Fr4K2ICl5 (P-3m1), at 4 GPa / HSEsol / calculated band-gap energy 4.33 eV